Computed values

triclinic MnO6V3 (space group P1) (transition: Curie) was studied in r2SCAN+U fit to orders, where its mean-field Curie temperature by the fit to orders equals 255 K, its Curie-Weiss temperature by the fit to orders equals -62 K and its magnon bandwidth by the fit to orders equals 140 meV.

Within r2SCAN fit to orders, mean field, rhombohedral F6PdPt (space group R-3) (transition: Curie) is found to have a mean-field Curie temperature by the fit to orders of 60 K.

rhombohedral lithium ferrite (space group R3m) (transition: Curie) was studied in r2SCAN+U fit to orders, where its mean-field Curie temperature by the fit to orders equals 900 K, its Curie-Weiss temperature by the fit to orders equals -793 K, its magnon bandwidth by the fit to orders equals 144 meV and its spin-wave stiffness by the fit to orders equals 358 meV Å².

Within r2SCAN+U fit to orders, mean field, tetragonal Mn2O6V (space group P42/mnm) (transition: Curie) is found to have a mean-field Curie temperature by the fit to orders of 279 K.